Computed values

1. loss of SiH3 from SnH2(SiH3) to give SnH2 in the gas phase: ωB97M-V//ωB97X-D3(BJ) (remark: not checked against measurements) BDE(0 K) 1.75 eV
2. loss of SiH3 from SnH3(SiH3) to give SnH3 in the gas phase: PBE0-D3(BJ)//ωB97X-D3(BJ) (remark: not checked against measurements) BDE(0 K) 2.78 eV
3. the gas-phase dissociation HfEtCl2 → HfCl2 + C2H5: CCSD(T)//ωB97X-D3(BJ) (remark: not checked against measurements; spin-contaminated) BDE(0 K) 2.82 eV
4. dissociation of SiF3(SH) into SiF2(SH) and F in the gas phase: r2SCAN-D4//ωB97X-D3(BJ) (remark: not checked against measurements) BDE(0 K) 6.68 eV